Computed values

formula  system  theory  remark  Voronoi spin population of the atom [electrons]  integrated s spin density inside the atomic PAW sphere [electrons]  p contribution to the site's PAW-sphere spin magnetisation [electrons]
Si  Y_Si center, charge 0, spin 1/2, about C1 symmetry, nucleus: Si with 4 Si at 2.34 to 2.36 Å, 5.27 Å from the atom with the most spin  HSE06  sensitive to the k-mesh  0.028  0.003  0.012